Computed values

formula & symmetry & system & functional & remark & result \\
\hline
orthorhombic HfTi$_2$Fe$_3$Ir$_3$Ga$_3$ & Imm2, orthorhombic & - & HSE & - & heat of formation -0.57 eV atom⁻¹ \\
Co$_2$PtAl$_3$ & - & thin film exposing the (110) face, thickness ≈ 8 Å, indices referred to the ordered cell, Ru substituted for the outermost Al & HSE & - & N(E) within ~0.2 eV of E$_F$ 0.331 states/eV per atom; electron spin polarization in an energy window around E$_F$ -5.25 %; largest local spin magnetic moment μ$_{spin}$ 2.008 Bohr magnetons \\
tetragonal SrPdAuSi$_2$ & I$\bar{4}$m2, tetragonal & (100) surface plane, 4.3-Å-thick slab & GAM & doubtful & N(E) within ~0.2 eV of E$_F$ 0.487 states/eV per atom \\
Ru3CoNiAl5 & P4mm & (110) surface, 8.3 Å film & LDA & - & calculated band gap 0.00 eV \\
tetragonal AuGa$_5$Te$_8$ & P$\bar{4}$2m, tetragonal & neutral $\mathrm{Ga_{Te}}$ center (next to 1 Au and 2 Ga), 28-atom host supercell, chemical potentials taken from the elemental phases & r²SCAN & - & formation energy 1.41 eV \\
monoclinic Sr$_2$Pd$_4$BiSb & C2/c, monoclinic & - & PET-OMat-S (machine-learned potential) & - & Voigt–Reuss–Hill shear modulus 17.20 GPa; modulus of elasticity (Hill average) 45.36 GPa; maximum zone-centre vibrational frequency of the computational cell 179.5 cm^-1; ΔE$_{mix}$ vs. Pmmn SrPd$_2$Bi and Pmmn SrPd$_2$Sb -0.350 meV/atom; Hill-averaged Poisson ratio 0.319; longitudinal wave speed c$_L$ in a polycrystal 2.872 km s⁻¹ \\
hexagonal Sc$_3$Pd$_2$Zn$_3$ & P$\bar{6}$2m, hexagonal & - & GGA-PBEsol & - & heat of formation -0.58 eV atom⁻¹ \\
tetragonal Ba$_2$SrGa & P4/mmm, tetragonal & (110) surface plane, 14.5-Å-thick slab & r²SCAN & - & calculated band gap 0.00 eV \\
rock salt scandium nitride & - & - & GGA-PBEsol & - & N(E) within ~0.4 eV of E$_F$ 0.040 states/eV per atom \\
tetragonal Pd$_4$CuAl$_3$ & P4/mmm, tetragonal & (110) surface plane, 10.7-Å-thick slab & HSE & - & calculated band gap 0.00 eV \\
monoclinic Mg$_2$Cd$_3$ZnSe$_6$ & Cm, monoclinic & neutral $\mathrm{Mg_{i}}$ center, supercell size: 36 atoms & r²SCAN & - & largest displacement magnitude among host-lattice atoms 2.822 Å \\
W2B & I4/mcm & (101) surface, 9.0 Å film & AM05 & - & work function 4.02 eV \\
hexagonal V$_2$FePt$_6$ & P$\bar{6}$2m, hexagonal & - & TM & not the ground state; doubtful: it includes the strain energy of another functional's geometry & heat of formation -0.37 eV atom⁻¹ \\
A15 Nb$_3$Rh & - & - & GGA-PBEsol & - & Hill-averaged Poisson ratio 0.315; longitudinal wave speed c$_L$ in a polycrystal 6.008 km s⁻¹; isotropic aggregate V$_S$ 3.121 km s⁻¹; θ$_D$ from elastic constants 407.4 K \\
orthorhombic EuIrPt & Imma, orthorhombic & - & GGA-PBEsol & - & volume 18.3 Å3/atom \\
Ca4Mg & I4/m & (110) surface, 6.8 Å film & TM & - & N(E) within ~0.2 eV of E$_F$ 1.311 states/eV per atom \\
tetragonal BaCaAsF & P4/nmm, tetragonal & - & PBEsol+D3(BJ) & - & calculated band gap 1.36 eV \\
HfTiCu & P4/nmm & (110) surface, 6.5 Å film & HISS & doubtful: it includes the strain energy of another functional's geometry & γ$_{surf}$ 2.24 J m-2 \\
MnAl4 & - & (110) film, about 9 Å thick ({210} on the underlying cubic axes), with Ga for the outermost Al & optPBE-vdW & - & N(E) within ~0.2 eV of E$_F$ 0.528 states/eV per atom; electron spin polarization in an energy window around E$_F$ 3.25 %; largest local spin magnetic moment μ$_{spin}$ 1.825 Bohr magnetons \\
orthorhombic BaMg$_2$Ga$_6$ & Immm, orthorhombic & - & r²SCAN & - & volume 22.0 Å3/atom \\
orthorhombic Ta$_4$NbMo$_3$ & Pmmm, orthorhombic & neutral $\mathrm{O_{i}}$ center, supercell size: 32 atoms & GGA-PBEsol & - & N(E) within ~0.4 eV of E$_F$ 0.761 states/eV per atom \\
Sr3Pd7In2 & C2/m & neutral In vacancy, 36-atom cell & HISS & - & N(E) within ~0.4 eV of E$_F$ 0.304 states/eV per atom \\
(100)-oriented Cr1 O4 Ru1 surface & Cmmm & 12.6 Å film & GGA-PBEsol & doubtful & γ$_{surf}$ 1.24 J m-2 \\
orthorhombic Ga$_3$AlBAs$_5$ & Imm2, orthorhombic & - & r²SCAN & - & lattice parameter along the a axis 3.863 Å; b-axis length 3.873 Å; c-axis lattice parameter 27.89 Å; calculated density 4.948 g/cm^3; average distance from each atom to its closest neighbor 2.365 Å; shortest nearest-neighbor distance 2.233 Å \\
tetragonal CeSeF & P4/nmm, tetragonal & - & GGA-PBEsol & - & magnetic moment 0.32 μB/atom \\
triclinic Pt$_{10}$GeSi$_4$ & P$\bar{1}$, triclinic & $\mathrm{As_{Si}}$ center (site 2 of 2), on 1 of 8 sublattice sites & GGA-PBEsol & - & energy of substitution 1.75 eV \\
tetragonal MgZnSi$_2$P$_4$ & I$\bar{4}$, tetragonal & - & SCAN+rVV10 & - & effective mass of electrons 0.33 mₑ \\
Heusler UNi$_2$Sn & - & (110) surface plane, 4.5-Å-thick slab & r²SCAN & doubtful: it includes the strain energy of another functional's geometry & γ$_{surf}$ 1.13 J m-2 \\
tetragonal MgNi2AuN & No. 123 & - & MACE-MPA-0 (machine-learned potential) & - & heat of formation -0.22 eV atom⁻¹ \\
rhombohedral Sc$_8$P$_3$Te$_3$S & R$\bar{3}$m, rhombohedral & - & SCAN+rVV10 & - & N(E) within ~0.4 eV of E$_F$ 0.484 states/eV per atom \\
monoclinic VTaO$_4$ & C2/m, monoclinic & neutral $\mathrm{Vac_{Ta}}$ center, supercell size: 36 atoms & r²SCAN & - & mean outward relaxation of the nearest neighbours around the defect 0.205 Å; largest displacement magnitude among host-lattice atoms 0.354 Å \\
Bi4Si3O12 & I-43d & Li substituting for Bi, 1 in 8 & HISS & - & calculated gap between the highest occupied and lowest unoccupied levels 2.942 eV \\